Calculated properties

Within transition-state theory on r²SCAN+rVV10, the reaction [C4H9O3P]H* + Hf(NMe2)4 → [C4H9O3P]Hf(NMe2)3* + HNMe2 (Hf(NMe2)4 = tetrakis(dimethylamido)hafnium) at a full inhibitor layer of butylphosphonic acid (bound by BuPO3H2 → PC4H10O3* + ½ H2; 5.4 per nm²), less one molecule per cell, on pristine Cu(111) (1.48 nm² cell, gas at 10 Pa) (remark: not checked against measurements; the reference layer relaxed to a lower form; with estimated vibrations) is found to have an Arrhenius activation energy for reaction from the adsorbed state (250 °C) of 1.14 eV, a log10(A / s⁻¹) for the reaction from the adsorbed state at 250 °C of 9.9, a log10(k/s⁻¹) from the adsorbed state at 250 °C of -1.0, a common logarithm of the rate coefficient for the reverse process (per second) at 250 °C of 12.1 and a log10 of the reaction probability per surface collision at 250 °C of -15.9. The reaction Mo(MeCp)(CO)2(NO) → O* + C8H7MoNO2* (Mo(MeCp)(CO)2(NO) = dicarbonyl(methylcyclopentadienyl)(nitrosyl)molybdenum) at a full inhibitor layer of butanethiol (bound by BuSH → C4H9S* + ½ H2; 5.9 per nm²) on pristine Mo(110) (1.54 nm² cell, gas at 10 Pa) was studied in transition-state theory on rev-vdW-DF2//r²SCAN+rVV10 (remark: not checked against measurements; from a constrained structure, not a true saddle; the top may be a constrained point on the way into the layer; with estimated vibrations), where its Arrhenius activation energy for reaction from the adsorbed state (250 °C) equals 4.04 eV, its log10(k/s⁻¹) from the adsorbed state at 250 °C equals -28.9 and its log10 of the reaction probability per surface collision at 250 °C equals -44.2. Within transition-state theory on rev-vdW-DF2//r²SCAN+rVV10, the reaction Ru(C6H6)(chd) → C12H13Ru* + H* (by C-H scission; Ru(C6H6)(chd) = (benzene)(1,3-cyclohexadiene)ruthenium) at a full inhibitor layer of aniline (bound by aniline → C6H6N* + ½ H2; 1.9 per nm²) on pristine Ru(0001) (1.57 nm² cell, gas at 10 Pa) (remark: not checked against measurements; a spectator ligand has slipped on or left its metal; an unconfirmed saddle; the top may be a constrained point on the way into the layer; with estimated vibrations) is found to have an Arrhenius activation energy for reaction from the adsorbed state (250 °C) of 0.77 eV, a log10(k/s⁻¹) from the adsorbed state at 250 °C of 5.4, a common logarithm of the rate coefficient for the reverse process (per second) at 250 °C of 11.9 and a log10 of the reaction probability per surface collision at 250 °C of -5.3. Within transition-state theory on r²SCAN+rVV10, the reaction HfCp(NMe2)3 → C11H22HfN3* + H* (by C-H scission; HfCp(NMe2)3 = (cyclopentadienyl)tris(dimethylamido)hafnium) at a full inhibitor layer of HCOOH (bound by HCOOH → CHO2* + ½ H2; 7.4 per nm²) on pristine W(110) (1.48 nm² cell, gas at 10 Pa) (remark: not checked against measurements; the inhibitors move aside, over an unknown barrier; with estimated vibrations) is found to have an Arrhenius activation energy for reaction from the adsorbed state (250 °C) of 1.28 eV, a log10(A / s⁻¹) for the reaction from the adsorbed state at 250 °C of 13.1, a log10(k/s⁻¹) from the adsorbed state at 250 °C of 0.7, a common logarithm of the rate coefficient for the reverse process (per second) at 250 °C of 6.9 and a log10 of the reaction probability per surface collision at 250 °C of -13.5. The reaction O-H* + HfCp(NMe2)3 → O-Hf(C5H5)(NMe2)2* + HNMe2 (HfCp(NMe2)3 = (cyclopentadienyl)tris(dimethylamido)hafnium) at a full inhibitor layer of benzenethiol (bound by PhSH + OH* → C6H5S* + H2O; 4.2 per nm²) on amorphous HfO₂ with 6.7 OH/nm² (1.19 nm² cell, gas at 10 Pa) was studied in transition-state theory on ωB97M-V//r²SCAN+rVV10 (remark: not checked against measurements; a higher saddle may lie on the way; a surface atom is drawn up, over an unknown barrier; an unconfirmed saddle; one patch of a glass that a learned potential made; with estimated vibrations), where its Arrhenius activation energy for reaction from the adsorbed state (250 °C) equals 2.97 eV, its log10(k/s⁻¹) from the adsorbed state at 250 °C equals -20.5 and its log10 of the reaction probability per surface collision at 250 °C equals -31.6. Within transition-state theory on rev-vdW-DF2//r²SCAN+rVV10, the reaction O-H* + SiMe2(tBu)(NMe2) → O-SiMe2(tBu)* + HNMe2 (SiMe2(tBu)(NMe2) = (tert-butyl)(dimethylamino)dimethylsilane) on amorphous Al₂O₃ with 7.2 OH/nm² (1.11 nm² cell, gas at 10 Pa) (remark: this method missed its lab check on sticking probabilities; one patch of a glass that a learned potential made; the saddle may be that of another motion; the slab has a lower form) is found to have an Arrhenius activation energy for reaction from the adsorbed state (250 °C) of 1.30 eV, a log10(k/s⁻¹) from the adsorbed state at 250 °C of -1.5, a common logarithm of the rate coefficient for the reverse process (per second) at 250 °C of -5.0 and a log10 of the reaction probability per surface collision at 250 °C of -12.0. The reaction BuSH → SBu* + H* (by S-H scission, on the surface's metal atoms; BuSH = butanethiol) on clean (100)-oriented TiN surface (1.16 nm² cell, gas at 10 Pa) was studied in transition-state theory on rev-vdW-DF2//r²SCAN+rVV10 (remark: this method missed its lab check on sticking probabilities; a structure isn't fully relaxed), where its Arrhenius activation energy for reaction from the adsorbed state (250 °C) equals 0.60 eV, its log10(k/s⁻¹) from the adsorbed state at 250 °C equals 7.6, its common logarithm of the rate coefficient for the reverse process (per second) at 250 °C equals 6.0 and its log10 of the reaction probability per surface collision at 250 °C equals -2.0. The reaction Ru(PhEt)(Et-chd) → Ru(PhEt)* + Et-chd (Ru(PhEt)(Et-chd) = (1-ethyl-1,4-cyclohexadiene)(ethylbenzene)ruthenium) on amorphous TiO₂ with 4.1 OH/nm² (1.46 nm² cell, gas at 10 Pa) was studied in transition-state theory on r²SCAN+rVV10 (remark: this method missed its lab check on sticking probabilities; a higher saddle may lie on the way; a lower path may exist; an upper limit; crowded by its periodic images; its electronic state is in doubt; may be too low, as electrons probably enter the slab's coarsely sampled conduction band; one patch of a glass that a learned potential made), where its Arrhenius activation energy for reaction from the adsorbed state (250 °C) equals 1.25 eV, its log10(A / s⁻¹) for the reaction from the adsorbed state at 250 °C equals 12.8 and its log10(k/s⁻¹) from the adsorbed state at 250 °C equals 0.8. Within transition-state theory on ωB97M-V//r²SCAN+rVV10, the reaction Ru(tmm)(CO)3 → Ru(tmm)(CO)2* + CO (Ru(tmm)(CO)3 = tricarbonyl(trimethylenemethane)ruthenium) at a full inhibitor layer of 1,3-dimethylimidazol-2-ylidene (bound by IMe + H* → C5H9N2*; 0.7 per nm²) on amorphous SiO₂ with 4.1 OH/nm² (1.45 nm² cell, gas at 10 Pa) (remark: not checked against measurements; from a constrained structure, not a true saddle; one patch of a glass that a learned potential made; the slab has a lower form; with estimated vibrations) is found to have an Arrhenius activation energy for reaction from the adsorbed state (250 °C) of 1.62 eV, a log10(k/s⁻¹) from the adsorbed state at 250 °C of -3.7, a common logarithm of the rate coefficient for the reverse process (per second) at 250 °C of 4.5 and a log10 of the reaction probability per surface collision at 250 °C of -15.2. The reaction OH* + BuSH → SBu* + H2O (BuSH = butanethiol) on β-Si3N4(0001) with 6.0 OH and 6.0 NH per nm² (1.50 nm² cell, gas at 10 Pa) was studied in transition-state theory on r²SCAN+rVV10 (remark: this method missed its lab check on sticking probabilities; the slab has a lower form), where its Arrhenius activation energy for reaction from the adsorbed state (250 °C) equals 2.38 eV, its log10(A / s⁻¹) for the reaction from the adsorbed state at 250 °C equals 11.1, its log10(k/s⁻¹) from the adsorbed state at 250 °C equals -11.8, its common logarithm of the rate coefficient for the reverse process (per second) at 250 °C equals -2.0 and its log10 of the reaction probability per surface collision at 250 °C equals -24.0. The reaction MoCl5 → MoCl4* + Cl* at a full inhibitor layer of pyridine (bound by pyridine → C5H4N* + H*; 3.8 per nm²), less one molecule per cell, on clean C54-TiSi₂(001) (1.57 nm² cell, gas at 10 Pa) was studied in transition-state theory on r²SCAN+rVV10 (remark: not checked against measurements; the inhibitors move aside, over an unknown barrier; the slab has a lower form; with estimated vibrations), where its Arrhenius activation energy for reaction from the adsorbed state (400 °C) equals 0.15 eV, its log10(A / s⁻¹) for the reaction from the adsorbed state at 400 °C equals 13.2, its log10(k/s⁻¹) from the adsorbed state at 400 °C equals 12.0 and its log10 of the reaction probability per surface collision at 400 °C equals 0.0. The reaction Mo(CO)5* + H2 → Mo(CO)5(H2) (which leaves the surface) on Mo(CO)₆-treated amorphous Ta₂O₅ (4.7 OH/nm², Mo(CO)₅ adsorbed, CO released) (1.27 nm² cell, gas at 10 Pa) was studied in transition-state theory on r²SCAN+rVV10 (remark: not checked against measurements; one patch of a glass that a learned potential made; the slab has a lower form), where its Arrhenius activation energy for reaction from the adsorbed state (250 °C) equals 0.78 eV, its log10(A / s⁻¹) for the reaction from the adsorbed state at 250 °C equals 12.8, its log10(k/s⁻¹) from the adsorbed state at 250 °C equals 5.3, its common logarithm of the rate coefficient for the reverse process (per second) at 250 °C equals 9.7, its E_A (Arrhenius) for volatile product desorption at 250 °C equals 0.68 eV and its log₁₀ of the Arrhenius prefactor for desorption of the gaseous reaction product, in s⁻¹, at 250 °C equals 18.2. Within transition-state theory on r²SCAN+rVV10, the reaction MoOCl4 → MoOCl3* + Cl* on bare Ir(111) (1.02 nm² cell, gas at 10 Pa) (remark: this method missed its lab check on sticking probabilities; a lower, reacted state exists; other bonds change too; the adsorbed molecule has a nearly broken bond) is found to have an Arrhenius activation energy for reaction from the adsorbed state (250 °C) of 0.17 eV, a log10(A / s⁻¹) for the reaction from the adsorbed state at 250 °C of 12.9, a log10(k/s⁻¹) from the adsorbed state at 250 °C of 11.2 and a log₁₀ of the forward reaction rate per surface site (s⁻¹) at 250 °C, back reaction ignored of 4.2. The reaction O-H* + Hf(NMe2)4 → O-Hf(NMe2)3* + HNMe2 (Hf(NMe2)4 = tetrakis(dimethylamido)hafnium) at a full inhibitor layer of acetylacetone (enol) (bound by Hacac + OH* → C5H7O2* + H2O; 2.8 per nm²) on Cu₂O(100) model of the Cu native oxide, with 5.6 bridging OH sites per nm² (1.43 nm² cell, gas at 10 Pa) was studied in transition-state theory on rev-vdW-DF2//r²SCAN+rVV10 (remark: not checked against measurements; with estimated vibrations), where its Arrhenius activation energy for reaction from the adsorbed state (250 °C) equals 2.51 eV, its log10(k/s⁻¹) from the adsorbed state at 250 °C equals -14.3, its common logarithm of the rate coefficient for the reverse process (per second) at 250 °C equals 5.9 and its log10 of the reaction probability per surface collision at 250 °C equals -29.6. The reaction Si-H* + GeH4 → Si-GeH3* + H2 on Si(110), with one H on each top Si atom (1.25 nm² cell, gas at 10 Pa) was studied in transition-state theory on optB88-vdW//r²SCAN+rVV10 (remark: r2SCAN+rVV10 missed its lab check on sticking probabilities), where its Arrhenius activation energy for reaction from the adsorbed state (250 °C) equals 2.16 eV, its log10(k/s⁻¹) from the adsorbed state at 250 °C equals -9.0 and its log10 of the reaction probability per surface collision at 250 °C equals -21.7. Within transition-state theory on rev-vdW-DF2//r²SCAN+rVV10, the reaction Ge-H* + PCl3 → Ge-Cl* + PHCl2 on Si₀.₅Ge₀.₅(100)-(2×1) slab with one H adsorbed on each atom of the surface dimers (1.22 nm² cell, gas at 10 Pa) (remark: this method missed its lab check on sticking probabilities; a lower path may exist; one random arrangement of the alloy) is found to have an Arrhenius activation energy for reaction from the adsorbed state (250 °C) of 1.06 eV, a log10(k/s⁻¹) from the adsorbed state at 250 °C of 1.8, a common logarithm of the rate coefficient for the reverse process (per second) at 250 °C of -1.4 and a log10 of the reaction probability per surface collision at 250 °C of -12.0.